Calculated properties

Rh self-diffusion along the coincidence interface of Rh(111) with N-terminated WC-type TaN(0001), matched at 16:13 surface cells, rotated by 13.9°, TaN strained by 1.5% and 1.5% by r²SCAN (remark: this method missed its lab check; an idealized interface) -> vacancy migration barrier along [$\bar{1}$01] (Rh vacancy) 1.57 eV, vacancy migration barrier along [1$\bar{2}$1] (Rh vacancy) 1.57 eV
Rh self-diffusion along the coincidence interface of Rh(111) with N-terminated wurtzite AlN(000-1), matched at 4:3 surface cells, rotated by 30°, AlN strained by -0.1% and -0.1% by r²SCAN (remark: this method missed its lab check; an idealized interface; may depend on the cell's width) -> vacancy migration barrier along [$\bar{1}$01] (Rh vacancy) 1.59 eV, vacancy migration barrier along [1$\bar{2}$1] (Rh vacancy) 1.59 eV, activation energy for Rh self-interstitial migration along [$\bar{1}$01] 0.10 eV, activation energy for Rh self-interstitial migration along [1$\bar{2}$1] 0.10 eV
Rh self-diffusion along the Σ9 (221)[1-10] symmetric tilt grain boundary in fcc Rh by RPBE (remark: the same calculation in r2SCAN missed its lab check) -> vacancy migration barrier along [1$\bar{1}$0] (Rh vacancy) 0.68 eV, vacancy migration barrier along [11$\bar{4}$] (Rh vacancy) 0.68 eV, activation energy for Rh self-interstitial migration along [1$\bar{1}$0] 0.84 eV, activation energy for Rh self-interstitial migration along [11$\bar{4}$] 1.05 eV